Calculated properties

According to r2SCAN meta-GGA, interstitial Cl in 3C-SiC (F-43m) (charge +1) has an interatomic distance r(Cl–Si) to the 2nd through 3rd closest Si atoms of 2.40 Å and a Cl–Si stretching force constant for the 2nd to 3rd nearest Si atoms of 5.2 eV/Å².
According to r2SCAN+rVV10, an M-phase (P21/c) HfO2 (100) film with 5 layers of metal ions and vacuum on both sides (unpassivated) (remark: not checked against measurements) has an average cation Bader charge in cation layer 1 (counted from the surface with the higher vacuum level) of 2.57 e, an average cation Bader charge in cation layer 2 (counted from the surface with the higher vacuum level) of 2.64 e, an average cation Bader charge in cation layer 3 (counted from the surface with the higher vacuum level) of 2.65 e, an average cation Bader charge in cation layer 4 (counted from the surface with the higher vacuum level) of 2.63 e and an average cation Bader charge in cation layer 5 (counted from the surface with the higher vacuum level) of 2.58 e.
According to B2GP-PLYP-D3(BJ)//ωB97X-D3(BJ), the gas-phase dissociation SiHBr3 → SiHBr2 + Br (remark: not checked against measurements) has a bond dissociation energy (BDE) at 0 K of 3.83 eV.
At the PBEsol on r2SCAN+rVV10 geometries level, an unsupported (011) nanosheet comprising 12 cationic layers of orthorhombic Pca21-Hf0.5Zr0.5O2 (1 × (F⁻ adsorbate on the positive side, substitutional F at an O site on the negative side) per 37 Å² cell, Hf and Zr occupying alternate planes, polar along c) (remark: not checked against measurements; rough, as the bare film leaves this phase) shows a surface charge-pair formation energy E_f with respect to the clean film (per pair, HF in, H2O out, favorable if negative) of -2.243 eV.
At the DFT-LDA level, tetragonal (P42/nmc) ZrO2 with Sc on 6.25% of the cation sites and compensating vacancies on 1.56% of the O sites (clamped to the polar phase's (111) plane at +1% biaxial strain, in its own lowest orientation, one quasi-random Zr30Sc2O63 cell) (remark: not checked against measurements) shows a mean optical dielectric constant of 5.51.
According to r2SCAN+rVV10, the etch step (*Si)SiH2(OH) + HF(g) + H2O(g) → *SiH + H2O(g) + SiH2F(OH)(g) (HF breaking the last Si-Si back bond, with H2O as the proton's relay) on Si(111):H with one H per top Si (surface unit cell of 1.15 nm²) (remark: this method missed its lab check on barriers) has a barrier height measured from the adsorbed state of 1.26 eV, a saddle-point energy relative to the separated reactants of 0.27 eV and a reverse activation energy from the adsorbed products of 1.95 eV.
According to HSE06 hybrid DFT, Cu_Zn in O1 Zn1 (charge +1, spin 1, about C1 symmetry, nucleus: Zn with 4 O at 1.95 to 2.05 Å, 3.22 Å from the atom with the most spin) (remark: the isotropic part lacks core polarization) has a ⁶⁷Zn Fermi contact parameter a of -3.69 MHz and a ⁶⁷Zn anisotropic hyperfine constant b (A∥ = a + 2b) of 0.48 MHz.
According to optB88-vdW//rev-vdW-DF2, HCN adsorbed on the nitrogen-terminated (10-11) face of epsilon-phase TaN (remark: the same calculation in rev-vdW-DF2 missed its lab check on binding energies) has a harmonic-oscillator adsorption free energy at 10 Pa, 200 °C of -1.97 eV, a harmonic-oscillator adsorption free energy at 10 Pa, 300 °C of -1.71 eV and a harmonic-oscillator adsorption free energy at 10 Pa, 400 °C of -1.45 eV.
According to DFT (PBEsol), Mg_Ru in Ru (remark: this method missed its lab check) has a change in defect formation energy at -1.5% volumetric strain under hydrostatic deformation of 73 meV, a change in defect formation energy at +1.5% volumetric strain under hydrostatic deformation of -81 meV, an E_f(ε) − E_f(0) for biaxial strain ε = -2% in the (001) plane of 42 meV, an E_f(ε) − E_f(0) for biaxial strain ε = +2% in the (001) plane of -92 meV, a change in defect formation energy at -1% strain under uniaxial stress along [100] of 6 meV and a change in defect formation energy at +1% strain under uniaxial stress along [100] of -16 meV.
According to LAK, Ga12 Lu4 Pd1 (Im-3m, no. 229) (r2SCAN-relaxed structure) has a G/A (ballistic) across (001) of 0.241 ×10¹⁵ S/m², a G/A (ballistic) across (110) of 0.242 ×10¹⁵ S/m² and a G/A (ballistic) across (111) of 0.249 ×10¹⁵ S/m².
At the r2SCAN meta-GGA level, an O atom (bonded to 1 In and 3 Zn; to 1 In and 2 Zn without the defect; 3.93 Å from the defect) at an O vacancy (charge +2; the missing O was bonded to 1 In, 1 Ga and 2 Zn; nearest metals Zn at 2.0 Å, Ga at 2.1 Å, Zn at 2.1 Å, In at 2.9 Å and Zn at 3.1 Å) in low-density amorphous structure of InGaZnO4 at 4.75 grams per cubic centimetre (remark: such values missed their lab check; a learned potential made the glass) shows an electric quadrupole coupling constant C_Q of the O-17 nucleus of -3.02 MHz and an EFG asymmetry parameter η of 0.20.
According to r2SCAN+rVV10//rev-vdW-DF2, the reaction cyclo[CH(SiCl2)CHCHCHCH]* → (Cp)* + SiCl2* on Si-terminated ZrSi2(021) (axes c < a < b) (remark: the same calculation in rev-vdW-DF2 missed its lab check) has a forward barrier Ea,fwd, referenced to the adsorbed reactant of 0.74 eV.